LiGeP (space group P63mc) / r2SCAN, of the electrons alone / real part of the refractive index 3.220 / birefringence Δn 0.594
spinel CdCr2S4 (space group Fd-3m) / PBEsol+U, of the electrons alone, at long wavelengths / real part of the refractive index 3.058 / birefringence Δn 0.000; vs lab value: refractive index = 2.97 (spinel, at 1500 nm, 298 K, ellipsometry)